aqueous-phase Si–C scission by H3PO4 in the Si(OH)F2-CH2SiH3 cluster model of SiC or SiCO (3 further explicit waters, etchant at 1 mol/L, associative path) was studied in LC-ωPBE-D3(BJ)/SMD//B3LYP-D4 (remark: this method missed its lab check; the change with temperature is unreliable), where its log10 of the Eyring rate per bond in s⁻¹ (80 °C, 1 mol/L of etchant) equals -12.7 and its log10 of the Eyring rate per bond in s⁻¹ (160 °C, 1 mol/L of etchant) equals -10.1.
Within DFT-HSE06, the Ca-Mg pair (Ca_Al–Mg_Al) in alpha-Al2O3 (space group R-3c, no. 167) (charge -1, spin 1/2, about C1 symmetry, nucleus: Mg with 6 O at 1.91 to 2.21 Å, part of the defect, 1.99 Å from the atom with the most spin) (remark: the isotropic part lacks core polarization) is found to have an isotropic ²⁵Mg hyperfine coupling a of 3.58 MHz and an axial ²⁵Mg hyperfine coupling b (A∥ = a + 2b) of 0.15 MHz.
polar orthorhombic (Pca21) HfO2 with Ca on 3.12% of the cation sites and Mo on 3.12% of the cation sites (stress-free, one quasi-random Hf30CaMoO64 cell, uniform polarization reversal through the tetragonal structure) was studied in r²SCAN+rVV10, where its volume per cation site (at the transition state) equals 33.46 Å³ and its theoretical band gap (at the transition state) equals 2.43 eV.
The Si-Zn pair (Si_Ga–Zn_Ga) in monoclinic Ga2O3 (charge 0, at a 4-fold site of Ga, C1 symmetry, atom: the defect's Si, with 4 O as neighbours) was studied in DFT-r2SCAN, where its on-site force constant (stiffest axis, with all other atoms held) equals 46.4 eV/Å², its on-site force constant (middle axis, with all other atoms held) equals 40.4 eV/Å² and its on-site force constant (softest axis, with all other atoms held) equals 37.0 eV/Å².
A Ga atom (bonded to 5 O at 1.84 to 2.02 Å) in amorphous indium gallium zinc oxide with an atomic ratio of In:Ga:Zn = 3:1:1 (defect-free, quenched sample 8) was studied in DFT-r2SCAN (remark: such values missed their lab check; a learned potential made the glass), where its quadrupole coupling C_Q of ⁷¹Ga equals 12.8 MHz and its field-gradient asymmetry η equals 0.74.
Within optB88-vdW//rev-vdW-DF2, the reaction Ru(EtCp)(dmpd)* → Ru(dmpd)* + (EtCp)* on Ru(0001) precovered with 7.5 NH per nm² (1.59 nm² cell, dmpd: 2,4-dimethylpentadienyl) (remark: the same calculation in rev-vdW-DF2 missed its lab check on clean surfaces' barriers; the layer has a lower arrangement that the search missed; DFT didn't follow the whole path) is found to have an activation barrier from the adsorbed reactant of 1.63 eV and an energy of the transition state relative to the gas-phase reactant of 0.56 eV.
Within DFT-r2SCAN, a Zn atom (bonded to 5 O; to 4 O without the defect; 3.57 Å from the defect) at an O vacancy holding one H (charge -1; as H on metal; the missing O was bonded to 3 In and 1 Zn; nearest metals In at 1.8 Å, In at 2.1 Å, Zn at 2.2 Å, In at 2.3 Å and Ga at 3.2 Å) in amorphous indium gallium zinc oxide with an atomic ratio of In:Ga:Zn = 2:1:1 (remark: such values missed their lab check; a learned potential made the glass; it may ionize in a larger cell; metals trap two of the electrons, and in HSE06 such forms are almost never as stable as charge +1) is found to have a quadrupole coupling C_Q of ⁶⁷Zn of -30.2 MHz and a field-gradient asymmetry η of 0.44.
polar orthorhombic (Pca21) HfO2 with Ba on 6.25% of the cation sites and Ta on 12.5% of the cation sites (stress-free, one quasi-random Hf26Ta4Ba2O64 cell) was studied in DFT (LDA) (remark: not checked against measurements), where its lattice constant a equals 5.215 Å, its lattice constant b equals 5.020 Å and its lattice constant c equals 5.021 Å.
Within DFT-r2SCAN, interstitial S diffusion in titanium silicide (Ti5Si3) (space group P6_3/mcm, no. 193) (at the highest saddle for diffusion in three dimensions, S next to 2 Si and 5 Ti, host Si displaced off the lattice sites) is found to have a vibrational energy ħω of S in the fixed host (lower of two modes across the path) of 41 meV and a vibrational energy ħω of S in the fixed host (higher of two modes across the path) of 60 meV.
the third transition state in the aqueous cleavage of the Ge-O bond of Ge(OH)3-OSiH3 (a cluster model of SiGe's oxide) by oxalic acid (3 further explicit waters, etchant at 1 mol/L, associative path; at this point: Ge-O forms and 3 H transfers) was studied in B3LYP-D4/C-PCM, where its Ge-O distance (bond to the leaving group) equals 1.801 Å, its magnitude of the imaginary frequency equals 507 cm-1, its Ge-O distance (forming bond) equals 2.315 Å and its angle between the forming bond and the bond to the leaving group equals 170 degrees.
Within r²SCAN+rVV10, the etch step (*Si)(*SiH)2Si(CH3) + HCl(g) → (*Si)(*SiH)SiCl(CH3) + *SiH2 (HCl breaking the Si-Si chain bond) on Si(110) with a monolayer of H (one on each outermost Si atom) (1.25 nm² cell) is found to have a zero-point correction to the activation barrier (from the adsorbed state) of 0.00 eV, a zero-point correction to the transition-state energy (relative to the separated reactants) of 0.02 eV, a zero-point correction to the adsorption energy before reaction of 0.02 eV and a zero-point correction to the reaction energy (from the separated reactants to the product) of 0.06 eV.
Within DFT-r2SCAN, a Ga atom (with a share of the trapped electrons; neighbours O at 1.85, 1.91 and 2.02 Å; nearest metal In at 2.67 Å; 1.52 Å from the defect) at an O vacancy (charge 0; the missing O was bonded to 1 In, 1 Ga and 1 Zn; nearest metals Ga at 1.5 Å, In at 1.6 Å, Zn at 2.2 Å, Ga at 3.3 Å and Ga at 3.6 Å) in amorphous In-Ga-Zn oxide (In:Ga:Zn = 1:4:1) (remark: a learned potential made the glass) is found to have a gain of s electrons in the atom's sphere (relative to the same atom without the defect) of 0.08.
gaseous Pt(CO)3(PMe3) (name: tricarbonyl(trimethylphosphine)platinum) was studied in ωB97M-V without VV10//ωB97X-D3(BJ) (remark: not checked against measurements), where its mean static electronic polarizability equals 22.0 Å³.
Within PBEsol on rescaled r²SCAN geometries, Cl at a vacancy trap on the C sublattice of tantalum aluminum carbide (Ta2AlC) (space group P6_3/mmc, no. 194) (Cl next to 6 Ta and 6 C, including the vacancy's formation, Cl taken from HCl with release of H2, removed C referred to the pure element) (remark: not checked against measurements; a site further from the vacancy may bind it more) is found to have a solution energy (without zero-point energy) of 5.92 eV and a solution energy (with zero-point energy from r2SCAN) of 5.94 eV.
Within DFT-r2SCAN, the Zr-H pair (Zr_Sc–H_i) in C-type Sc2O3 (charge 0, C1 symmetry, local vibrational mode: the 2nd highest of 3) is found to have an isotope shift of the harmonic wavenumber (D in place of the defect's H) of -357.9 cm-1 and a harmonic H/D wavenumber ratio (D in place of the defect's H) of 1.389.
Within DFT-r2SCAN, a free-standing 0.42 nm thick (110) film of OsAl (space group Pm-3m) (2 atomic layers, 300 K, current along [001]) (remark: not checked against measurements) is found to have a ballistic conductance per width of 8.22 G₀/nm, a ballistic conductance per cross-sectional area of 1.50 ×10¹⁵ S/m², a ratio to the bulk's ballistic conductance per area of 1.20 and a ratio to the bulk's conductivity (at the same constant relaxation time) of 0.942.